Computed values

| compound | space group | system | functional | remark | result |
|---|---|---|---|---|---|
| amorphous In-Ga-Zn oxide (In:Ga:Zn = 5:1:6) | - | O atom (neighbours Zn at 1.98 Å (which has 4 O), In at 2.07 Å (4 O), Zn at 2.09 Å (4 O), Zn at 2.13 Å (4 O); 2.54 Å from the defect) at an O vacancy (charge +2; the missing O was bonded to 2 In and 2 Zn; nearest metals In at 2.5 Å, Zn at 2.6 Å, Zn at 2.6 Å, Zn at 2.6 Å and In at 2.7 Å) | LAK ΔSCF on r2SCAN geometries | not checked against measurements; a learned potential made the glass; without the cell's charged background, about 0.2 eV higher per unit of positive charge | O 1s binding energy relative to the average for oxygen in the defect-free film 0.71 eV |
| PtH + H channel of gas-phase PtH2 dissociation | - | - | ωB97M-V//ωB97X-D3(BJ) | not checked against measurements; includes a large, rough spin-orbit shift | BDE at 0 K 2.86 eV |
| low-density amorphous InGaZnO4 (5.24 g/cm³) | - | O atom (of a hydroxyl; neighbours In at 2.11 Å (which has 4 O), In at 2.13 Å (5 O); H at 0.964 Å; 0.96 Å from the defect) at an O vacancy holding two H (charge +2; as one H on metal and a hydroxyl; the missing O was bonded to 2 In and 2 Zn; nearest metals In at 2.0 Å, In at 2.2 Å, Zn at 2.2 Å, Zn at 2.3 Å and Ga at 3.4 Å) | HSE06 ΔSCF on r2SCAN geometries | a learned potential made the glass; without the cell's charged background, about 0.2 eV higher per unit of positive charge | O 1s binding energy relative to the average for oxygen in the defect-free film 1.50 eV |
| dissociation of C2H5* into CH3CH* and H* on N-terminated ε-TaN(10-11) | - | - | rev-vdW-DF2 | - | C-H bond length in the transition state (breaking bond) 1.51 Å; magnitude of the imaginary frequency at the transition state in the rigid-slab approximation 1060 1/cm; net adsorbate charge at the transition state from Bader analysis -0.80 e; ZPE correction to E_a,fwd -0.15 eV |
| amorphous InGaZnO_x (In/Ga/Zn molar ratio 10/1/1) | - | O atom (neighbours In at 2.15 Å (which has 6 O), In at 2.22 Å (6 O), In at 2.26 Å (6 O), In at 2.34 Å (5 O); 3.87 Å from the defect) at an O vacancy (charge +2; the missing O was bonded to 3 In and 1 Zn; nearest metals In at 2.5 Å, In at 2.5 Å, In at 2.6 Å, Zn at 2.7 Å and In at 3.3 Å) | LAK with a full core hole on r2SCAN geometries | such values missed their lab check; a learned potential made the glass | O K-edge absorption onset shift relative to the same atom without the defect 0.03 eV; change in oxygen K-edge X-ray absorption centroid energy from that of the same atom without the defect -0.01 eV |
| monoclinic HfO2 | P21/c | Re on Hf's site, net spin 0 μB at charge -3 and 1 μB at charge -4, in a metastable form at charge -3 | HISS + one-dimensional multiphonon theory with HSE06 coupling | one charge is never the lowest (negative U); a lower electronic state was found; the repulsion is overstated; such values missed their lab check badly, and real capture can be far faster | electron capture cross section by direct multiphonon emission at 300 K for the defect in charge state -3 1.2e-21 cm² |
| monoanion [Co(C2H5O7P2)(H2O)4]⁻ in water solution | - | octahedral, quartet, ligand bound by 2 phosphoryl O, protonated at alcohol O and phosphoryl O; ligand, in any protonation state: 1-hydroxyethane-1,1-diphosphonate | ωB97M-V/SMD//B3LYP-D4 with no outer waters | - | lowest Wiberg bond order from Co to the ligand's phosphoryl O 0.18; highest Wiberg bond order from Co to the ligand's phosphoryl O 0.21; minimum Co–water Wiberg bond order 0.14; max. WBI(Co–OH2) 0.15 |
| Mn substituting for Ti at the coherent interface of C54 TiSi2(001) with O-terminated α-quartz SiO2(0001) | - | one solute atom per 0.59 nm², matched at 1:1 surface cells, rotated by 0.1°, SiO2 strained by -2.9% and -3.4%, with a the shortest axis and c the longest | DFT-PBEsol | the same calculation in r2SCAN missed its lab check; an idealized interface, with no sites tried inside the SiO2; the fracture surfaces are metastable; the conductor would break within itself first; the bare oxygen-rich face may have a lower form | solute-induced change in the work of separation per solute atom in the Rice-Wang model, solute on the TiSi2 side after fracture (negative = embrittling) -0.47 eV |
| Si-I | - | N interstitial, charge +1, C2v symmetry, local vibrational mode: the 2nd highest of 2 | RPBE at r2SCAN's lattice | - | harmonic vibrational frequency (64-site supercell, single k-point) 808 1/cm |
| the aqueous reaction H2O2 + Ga(OH)2(OGaF2(H2O))(H2O) → GaF2(OOH)(H2O) + Ga(OH)3(H2O) | - | undissociated molecules at 1 mol/L in pure water, no explicit solvent | DLPNO-CCSD(T)/CBS//B3LYP-D4 plus ωB97M-V/SMD solvation | checked against only a few measurements | Gibbs free energy of reaction at 25 °C 47.7 kJ mol⁻¹ |
| gas-phase dissociative ionization e⁻ + WCp(CO)(NO) → WCp(CO) + NO⁺ + 2 e⁻ | - | - | ωB97M-V//ωB97X-D3(BJ) | not checked against measurements; far from the other functionals; a ground state's spin is unsure | thermochemical threshold at 0 K 12.94 eV |
| CCCCC* dissociation into CCC* and C2* on Ir(211) | - | - | RPBE//rev-vdW-DF2 | - | activation energy from the adsorbed reactant 1.45 eV |
| gas-phase dissociative ionization e⁻ + MoO2Cl(OiPr) → MoO2Cl⁺ + OiPr + 2 e⁻ | - | - | r2SCAN-D4//ωB97X-D3(BJ) | not checked against measurements | thermochemical threshold at 0 K 13.55 eV |
| amorphous In-Ga-Zn oxide (In:Ga:Zn = 2:1:1) | - | O atom (bonded to 1 In and 2 Ga; 3.59 Å from the defect) at an O vacancy holding two H (charge 0; as two H on metals; the missing O was bonded to 1 In, 1 Ga and 1 Zn; nearest metals Zn at 1.5 Å, Ga at 2.0 Å, In at 2.2 Å, Ga at 2.8 Å and Zn at 3.7 Å) | DFT (r2SCAN) | such values missed their lab check; a learned potential made the glass | ¹⁷O quadrupole coupling constant (C_Q) 5.50 MHz; EFG asymmetry parameter η 0.55 |
| Cu2O(100) with 5.6×10¹⁴ cm⁻² bridging OH (copper native oxide model) | - | reaction O-H* + TiCl4 → O-TiCl3* + HCl, surface cell area 1.43 nm², p = 10 Pa | transition-state theory on rev-vdW-DF2//r2SCAN+rVV10 | this method missed its lab check on sticking probabilities; includes a rearrangement of the surface; with estimated vibrations | Arrhenius activation energy of the reaction from the adsorbed state at 250 °C 0.45 eV; log10 of the surface reaction rate constant relative to the adsorbed state, k in s⁻¹, T = 250 °C 8.0 |
| beta-N4Si3 | - | B atom occupying a Si lattice site, charge 0, Cs symmetry, local vibrational mode: the highest of 2, in a phonon gap | DFT (r2SCAN) | its lab check passed, but had no case like this | harmonic frequency 825 1/cm; harmonic vibrational frequency (84-site supercell, single k-point) 822 1/cm; harmonic wavenumber ν̃ after ¹¹B → ¹⁰B isotope substitution of the defect boron atom 832 1/cm |
| amorphous indium gallium zinc oxide (In:Ga:Zn = 1:3:2 in atomic ratio) with interstitial oxygen | - | at a site where it rests at charge 0 as a peroxide ion, with O bonded to Ga at 1.87 Å, Zn at 2.03 Å, and O bonded to Zn at 2.13 Å, In at 2.20 Å, Fermi level at the conduction band minimum, against ½O2 | DFT (r2SCAN) | a learned potential made the glass; not checked against measurements, and a related check on crystals missed; one site in one model | defect formation energy, q = -2 -1.04 eV |
| gas-phase reaction HfCl4(thf) → HfCl4 + THF | - | thf: tetrahydrofuran | PBE0-D3(BJ) | not checked against measurements | bond dissociation enthalpy at 298 K 83.2 kJ mol⁻¹; reaction entropy at 298 K and 1 bar 159 J/(mol K) |
| the aqueous conversion of [Ru(C2H7O7P2)(H2O)5]²⁺ (octahedral, doublet, ligand bound by 1 phosphoryl O, protonated at alcohol O and phosphoryl O ×3) to [Ru(C2H7O7P2)(H2O)4]²⁺ (octahedral, doublet, ligand bound by 2 phosphoryl O, protonated at alcohol O and phosphoryl O ×3) | - | balanced by liquid water; ligand, in any protonation state: 1-hydroxyethane-1,1-diphosphonate | r2SCAN-D4/SMD//B3LYP-D4 with no outer waters | not checked against measurements | standard Gibbs free energy change at 25 °C -0.4 kJ mol⁻¹ |
| the 180° domain wall on (100) in polar orthorhombic (Pca21) Hf0.5Zr0.5O2 | - | with the tetragonal pattern kept and the polar layers in register, cations ordered in planes that alternate along b | HSE06 on r2SCAN+rVV10 geometries | not checked against measurements | computed bandgap (of a single domain, on the supercell's k-mesh) 5.72 eV; computed bandgap (with the walls, on the supercell's k-mesh) 5.61 eV; upward shift of the valence band top from its single-domain position 0.04 eV; change in conduction band minimum from the single-domain value -0.07 eV |
| bare Cu(111) slab | - | reaction Hf(NMe2)4 → C8H23HfN4* + H* (by C-H scission; Hf(NMe2)4 = tetrakis(dimethylamido)hafnium) at a full inhibitor layer of thiophene (bound by thiophene → C4H3S* + ½ H2; 4.7 per nm²), 1.48 nm² surface unit cell | r2SCAN+rVV10 | not checked against measurements; a product has no bond to the surface, and might desorb; the inhibitors move aside, over an unknown barrier | ΔE_rxn (separated reactants → adsorbed products) 0.80 eV |
| model native oxide of W: a-WO3, 4.1 OH nm⁻² | - | reaction [C4H12NSi]H* + MoCl5 → [C4H12NSi]MoCl4* + HCl at a full inhibitor layer of bis(dimethylamino)dimethylsilane (bound by SiMe2(NMe2)2 + 2 H* → SiC4H13N* + C2H7N; 2.0 per nm²), 1.46 nm² surface unit cell | optB88-vdW//r2SCAN+rVV10 | not checked against measurements; a product has no bond to the surface, and might desorb; one patch of a glass that a learned potential made; other bonds change too; the reference layer relaxed to a lower form | ΔE_rxn (separated reactants → adsorbed products) -1.25 eV; overall reaction energy, separated reactants to separated products -0.76 eV |
| Al(CH3)* on Mo(111) | - | 1.2 nm² surface supercell | rev-vdW-DF2 | at best metastable in rev-vdW-DF2 | work function at an adsorbate density of 11.6 nm⁻² 4.16 eV; adsorbate Bader charge, averaged over the adlayer, at 11.6 adsorbates/nm² 0.40 e; work function at an adsorbate density of 12.5 nm⁻² 4.07 eV; adsorbate Bader charge, averaged over the adlayer, at 12.5 adsorbates/nm² 0.39 e |
| NiO(CH2CHCH2)* dissociation into NiO* and CH2CHCH2* on Ni(111) | - | - | r2SCAN+rVV10//rev-vdW-DF2 | the same calculation in rev-vdW-DF2 missed its lab check | activation energy from the adsorbed reactant 0.83 eV |
| second intermediate in the aqueous cleavage of the Si-O bond of SiF3-OB(OH)3⁻ (a cluster model of borosilicate glass) by OH⁻ | - | 3 further explicit waters, etchant at 1 mol/L, associative path; at this point: adduct | ωB97M-V/SMD//B3LYP-D4 | continuum solvation is poor at so high a charge | Wiberg bond index of the Si–O bond to the leaving group 0.60; IAO partial charge of the central Si 1.93 e; charge of the departing O atom in the intrinsic atomic orbital basis -0.91 e |
| nitrogen-on-oxygen substitutional defect in amorphous indium-gallium-zinc oxide (In:Ga:Zn molar ratio of 1:4:1) | - | O site with Ga–O = 1.82 Å, Zn–O = 1.96 Å and In–O = 2.08 Å before defect formation | HISS | a learned potential made the glass; not checked against measurements, and a related check on crystals missed; a single hole may be bound too weakly; one site in one model | donor level (+/0) below E_c 1.80 eV; acceptor level (0/-) below E_c 0.73 eV; donor level (+/0) above E_v 1.91 eV; acceptor level (0/-) above E_v 2.97 eV |
| the reaction AlH(N(CH3)2)2* → AlH(N(CH3)2)* + N(CH3)2* on Al/Sc-terminated Al3Sc(111) | - | - | rev-vdW-DF2 | - | Al-N bond length in the transition state (breaking bond) 2.66 Å; magnitude of the imaginary frequency at the transition state in the rigid-slab approximation 153 1/cm; net adsorbate charge at the transition state from Bader analysis -1.14 e; ZPE correction to E_a,fwd -0.07 eV |
| reaction NbHCp2* → NbCp2* + H* on Si-terminated NbSi2(10-12) | - | - | harmonic transition-state theory on RPBE//rev-vdW-DF2 | the surface itself rearranges; the barrier may be far too high, as the path may not begin at the reactant's lowest pose | log10(k_1/s⁻¹), forward step, T = 200 °C 1.8; log10(k_1/s⁻¹), forward step, T = 300 °C 3.8; log10(k_1/s⁻¹), forward step, T = 400 °C 5.2; log10 of the reverse rate constant in s⁻¹ at 300 °C, per site at unit coverages 5.8 |
| gaseous TaBr4⁻ | - | triplet, anion of: tantalum tetrabromide | ωB97M-V//ωB97X-D3(BJ) | the singlet is spin-contaminated, so the true gap is probably about twice this | ΔE_elec(singlet − triplet) 0.27 eV |
| MgF2 (110) surface | - | ligand transfer F* + Si(CH3)4 → CH3* + SiF(CH3)3, which hands CH3 to a top Mg atom (originally bonded to 5 F), surface unit cell of 1.58 nm² | r2SCAN+rVV10 | - | ΔE_ZPE for the barrier measured from the adsorbed state -0.07 eV; difference in zero-point vibrational energy between the transition state and the separated reactants -0.05 eV; zero-point energy contribution to the adsorption energy prior to reaction 0.02 eV |
| c-BN | - | Ru interstitial | DD-RSH-CAM | a lower state may be missing; less sure for a partly filled d or f shell; a charge may not be stable; this method missed its lab check | double donor level (2+/+) above E_v 4.15 eV; double donor level (2+/+) below E_c 2.39 eV |
| amorphous InGaZnO_x (In/Ga/Zn molar ratio 5/1/3) | - | O atom (bonded to 3 In at 2.12 to 2.18 Å), no defects, quench #1 | LAK on r2SCAN geometries | such values missed their lab check; a learned potential made the glass | ¹⁷O quadrupole coupling constant (C_Q) 3.88 MHz |